Crystal	Space group	System	Theory	Remark	Result
TaSi$_{4}$C$_{5}$	R3m, no. 160	-	PET-OMat-S (machine-learned potential)	-	elastic modulus C$_{44}$ 71.98 GPa; polycrystalline Poisson's ratio ν (Hill average) 0.254; longitudinal wave velocity of the polycrystalline aggregate 8.297 km s⁻¹; shear sound speed (polycrystalline) 4.763 km s⁻¹; Debye temperature from elastic wave velocities 703.1 K
CoAgAl2	P4/mmm	-3% biaxial strain in the (001) plane	WC	-	electronic DOS in a window of about ±0.2 eV centered on the Fermi energy 0.380 states/eV per atom; spin polarization near the Fermi level 25.74 %; largest single-site spin moment (m$_{max}$) 0.399 Bohr magnetons
Nb2CN	R-3m	+1.2% biaxial strain in the (0001) plane	SevenNet-l3i5 (machine-learned potential)	-	E$_{strain}$ 3.547 meV atom⁻¹; average of the two in-plane principal stresses (tension taken as positive) 4.178 GPa
HfZr$_{2}$Se$_{6}$	-	2D slab	r2SCAN	-	valence band maximum below the vacuum level 5.99 eV
Sn$_{2}$F$_{3}$I	Cmcm, no. 63	+1% [100] uniaxial strain	LDA	doubtful	electron effective mass m* 0.58 m_e
Fe3PdPtNi	P4mm	-	PBE	not the ground state	electronic DOS in a window of about ±0.2 eV centered on the Fermi energy 1.010 states/eV per atom; spin polarization near the Fermi level -70.21 %; largest single-site spin moment (m$_{max}$) 2.988 Bohr magnetons
PbSiGe2	P-4m2	on the lattice of SnSiGe2	PET-OMAD-S (machine-learned potential)	-	elastic modulus C$_{44}$ 29.62 GPa
CdZnCl$_{4}$	-	2D slab, in-plane ε$_{xx}$ = ε$_{yy}$ = +2.4%	LDA	doubtful	harmonic average of the effective mass of holes over crystal directions 1.161 m_e
ZrN	P63/mmc	+3% biaxial strain in the (0001) plane	r2SCAN	doubtful	average band velocity magnitude at E$_{F}$ 4.504 10⁵ m/s
Ga2Al3NAs4	I-4m2	-	LDA	-	harmonic average of the effective mass of holes over crystal directions 0.125 m_e
Hf$_{3}$Se$_{5}$S	-	2D slab, in-plane ε$_{xx}$ = ε$_{yy}$ = +0.8%	PBE	-	calculated smallest valence-to-conduction band gap at the same k-point 1.552 eV
Zn$_{2}$SSe	P-4m2, no. 115	-1.5% [100] uniaxial strain	SevenNet-l3i5 (machine-learned potential)	-	softest optical mode frequency at q = 0 (negative if unstable) 77.73 cm-1